r²SCAN+rVV10 run on La2SbS (P-3m1) finished: La 5d contribution to N(EF) in states per eV per La atom = 0.61, La 4f contribution to N(EF) in states per eV per La atom = 0.12, Sb 5s contribution to N(EF) in states per eV per Sb atom = 0.002, Sb 5p contribution to N(EF) in states per eV per Sb atom = 0.084, S 3p contribution to N(EF) in states per eV per S atom = 0.061
DFT (r2SCAN) run on Nb2NiSe4 (C2/m) finished: Ni 3d contribution to N(EF) in states per eV per Ni atom = 0.52, Nb 4d contribution to N(EF) in states per eV per Nb atom = 1.04, Se 4p contribution to N(EF) in states per eV per Se atom = 0.15
DFT (r2SCAN) run on Co5Rh (C2/m) finished: Co 3d contribution to N(EF) in states per eV per Co atom = 0.79, Rh 4d contribution to N(EF) in states per eV per Rh atom = 0.64
DFT (r2SCAN) run on Ti5P3O (P63/mcm) finished: Ti 3d contribution to N(EF) in states per eV per Ti atom = 0.63, P 3p contribution to N(EF) in states per eV per P atom = 0.067, O 2p contribution to N(EF) in states per eV per O atom = 0.050
r²SCAN+rVV10 run on Au(SeH)Se (C2/m) finished: Au 5d contribution to N(EF) in states per eV per Au atom = 0.021, H 1s contribution to N(EF) in states per eV per H atom = 0.001, Se 4p contribution to N(EF) in states per eV per Se atom = 0.072
DFT (r2SCAN) run on Ca6AuN3 (P21/m) finished: Ca 3d contribution to N(EF) in states per eV per Ca atom = 0.23, Au 5d contribution to N(EF) in states per eV per Au atom = 0.029, N 2p contribution to N(EF) in states per eV per N atom = 0.12
DFT (r2SCAN) run on In2Ga6Al (Cmmm) finished: In 5s contribution to N(EF) in states per eV per In atom = 0.15, In 5p contribution to N(EF) in states per eV per In atom = 0.19, Ga 4s contribution to N(EF) in states per eV per Ga atom = 0.092, Ga 4p contribution to N(EF) in states per eV per Ga atom = 0.31, Al 3p contribution to N(EF) in states per eV per Al atom = 0.19
DFT (r2SCAN) run on LiEu2 (I4/mmm) finished: Eu 5d contribution to N(EF) in states per eV per Eu atom = 0.90, Eu 4f contribution to N(EF) in states per eV per Eu atom = 0.46
DFT (r2SCAN) run on Y8SiP3Se4 (R-3m) finished: Y 4d contribution to N(EF) in states per eV per Y atom = 0.51, Si 3p contribution to N(EF) in states per eV per Si atom = 0.11, P 3p contribution to N(EF) in states per eV per P atom = 0.065, Se 4p contribution to N(EF) in states per eV per Se atom = 0.072
DFT (r2SCAN) run on Y2IrAg (Fm-3m) finished: Y 4d contribution to N(EF) in states per eV per Y atom = 0.58, Ir 5d contribution to N(EF) in states per eV per Ir atom = 0.40, Ag 4d contribution to N(EF) in states per eV per Ag atom = 0.065
DFT (r2SCAN) run on K3Na4Hg4 (Immm) finished: Hg 5d contribution to N(EF) in states per eV per Hg atom = 0.004
DFT (r2SCAN) run on Zr4CoCuP2 (Pm) finished: Zr 4d contribution to N(EF) in states per eV per Zr atom = 0.72, Co 3d contribution to N(EF) in states per eV per Co atom = 0.60, Cu 3d contribution to N(EF) in states per eV per Cu atom = 0.13, P 3p contribution to N(EF) in states per eV per P atom = 0.076